We ran DFT (r2SCAN) on NdPa4O10 (R-3m) (remark: 4f moments left out; the magnetic order is undecided) and found that its largest site-resolved magnetic moment is 0.70 μ_B, its net magnetization is 0.17 T, its absolute value of the spin polarization at EF is 98 % and its energetic preference for ferromagnetism over the lowest-lying alternative ordering is 0.0 meV per magnetic atom.

We ran RPBE on the Y2Ni2In (010) surface (Cmmm) (remark: relaxed again to a volume 8% larger than its try's) and found that its RPBE adsorption energy of N is -0.81 eV.

We ran hybrid DFT (HSE06) on KNaBiS2 (Pc) and found that its calculated minimum vertical gap between the valence and conduction bands is 2.30 eV.

When the Cu_i defect in ZnAl3GeN5 (Cm) is calculated with r2SCAN, against HSE06's band edges, the donor ionisation energy (EC − ED) is 0.55 eV, the acceptor level above the VBM is 3.77 eV and the distance of the deepest charge transition level from the closer band edge is 0.55 eV.

When PtTa16Mo7O48 (Cm) is calculated with r2SCAN+U, the density ρ is 8.76 g/cm3 and the decomposition energy ΔEd (compound minus competing phases) is 188 meV per atom.

We ran DFT (r2SCAN) on Li5Cd2GaGe2O10 (P21) and found that its net spin moment is 0.00 Bohr magnetons per atom.

When the O_i defect in Hf4ReMnIr2 (R-3m) is calculated with DFT (r2SCAN), the binding energy for single-O insertion is 3.06 eV, the V(host + one O atom) − V(host) is 5.4 Å^3 and the ΔM_tot of the cell on adding one O atom is 0.00 μ_B.

We ran hybrid DFT (HSE06) on RbTlScInO4 (P2/m) and found that its calculated band-gap energy is 1.86 eV.